r2SCAN meta-GGA gives a (110) slab of Ni₂ZnGa (P4/mmm) (4.0 Å thick) a computed Eg of 0.00 eV.